Calculated properties

Task: estimate the r2SCAN result for orthorhombic ordered Mg₀.₂₅Cd₀.₇₅O in Cmmm, no. 65 (remark: without LO-TO splitting).
Answer: top zone-centre optical mode 517 cm⁻¹

Q: What does MACE-MPA-0 (machine-learned potential) give for trigonal ordered In₀.₅Al₁.₅NP in P3m1, no. 156 (at the lattice parameters of GaAl₃N₂P₂) (remark: without LO-TO splitting)?
A: The top zone-centre optical mode is 711 cm⁻¹.

Task: estimate the PBEsol result for monoclinic Tl₂Ca₂SrAs₄ in C2/m, no. 12 (at the lattice parameters of SrCa₂In₂As₄) (remark: without LO-TO splitting).
Answer: top zone-centre optical mode 208 cm⁻¹

Q: What does r2SCAN give for trigonal ordered Sr₀.₅Ca₀.₅CuGa in P3̄m1, no. 164 (remark: without LO-TO splitting)?
A: The top zone-centre optical mode is 192 cm⁻¹.

Q: What does EAM (force field) give for tetragonal CuAuPd in I4mm, no. 107 (remark: doubtful: it relaxed to a cell whose proportions differ from the given one's by over 8%; without LO-TO splitting)?
A: The top zone-centre optical mode is 192 cm⁻¹.

Q: What does r2SCAN+D3(BJ) give for Sc2AsPO6 in R3m (remark: without LO-TO splitting)?
A: The top zone-centre optical mode is 856 cm⁻¹.

Task: estimate the HSE03 result for Zr3Mo in Immm (remark: without LO-TO splitting).
Answer: top zone-centre optical mode 202 cm⁻¹

Task: estimate the PBEsol result for Nb2AlN in P63/mmc (remark: without LO-TO splitting).
Answer: top zone-centre optical mode 624 cm⁻¹

Q: What does SevenNet-0 (machine-learned potential) give for tetragonal AuHfTi in P4/nmm, no. 129 (remark: doubtful: it relaxed to a cell whose proportions differ from the given one's by over 8%; without LO-TO splitting)?
A: The top zone-centre optical mode is 182 cm⁻¹.

Task: estimate the PET-OMat-S (machine-learned potential) result for hexagonal ZnPtMg₄Ge₂ in P6̄m2, no. 187 (remark: without LO-TO splitting).
Answer: top zone-centre optical mode 305 cm⁻¹

Task: estimate the PBEsol result for ScKF4 in P4/mmm (remark: without LO-TO splitting).
Answer: top zone-centre optical mode 453 cm⁻¹

Q: What does PBEsol give for tetragonal MnK₂I₅Br in I4mm, no. 107 (remark: without LO-TO splitting)?
A: The top zone-centre optical mode is 246 cm⁻¹.